Simulation summary

According to r2SCAN+U, EuCrF₅ (P2₁/c, monoclinic) has a magnetisation of 1.09 T and a spin polarisation at Fermi level of 100 %.
At the r2SCAN level, CoNi₂ (P3̄m1, trigonal) shows a magnetisation of 1.21 T and a spin polarisation at Fermi level of -72 %.
At the r2SCAN level, TaNiVS₄ (Imma, orthorhombic) shows a magnetisation of 0.16 T and a spin polarisation at Fermi level of 36 %.
At the r2SCAN+rVV10 level, CsGaNpBr₆ (P312, trigonal) shows a magnetisation of 0.095 T.
At the r2SCAN level, Np₂MnIr₃ (R3̄m, rhombohedral) shows a magnetisation of 0.45 T and a spin polarisation at Fermi level of 20 %.
According to r2SCAN, Fe₄Ni₃Si (Immm, orthorhombic) has a magnetisation of 1.67 T and a spin polarisation at Fermi level of -48 %.
At the r2SCAN level, Sc₁₂Co₅Te (Immm, orthorhombic) shows a magnetisation of 0.027 T and a spin polarisation at Fermi level of 50 %.
At the r2SCAN level, CoIr (Cm, monoclinic) shows a magnetisation of 1.09 T and a spin polarisation at Fermi level of -19 %.